Q: What does r2SCAN meta-GGA give for Ni7Cu5 (P63)?
A: The ρ_calc is 9.27 g/cm3, the E_hull (compound itself excluded from the hull) is 41 meV atom⁻¹, the cohesive energy per atom is 4.30 eV/atom and the N(E_F) is 0.81 per eV per atom.

Task: estimate the r2SCAN meta-GGA result for NaCaScGeO5 (Cmme, No. 67).
Answer: ρ_calc 3.60 g/cm3, E_hull (compound itself excluded from the hull) 60 meV atom⁻¹ and cohesive energy per atom 5.58 eV/atom

Task: estimate the DD-r²SCANH with spin-orbit coupling result for sulvanite-type Cu3VTe4.
Answer: calculated band-gap energy 1.06 eV

Q: What does r²SCAN+rVV10 give for BeF2 (C2/m, No. 12)?
A: The heat of formation is -3.49 eV/atom.
Experiment gives BeF2 (phase not stated) a formation enthalpy of -1014 kJ/mol (298 K).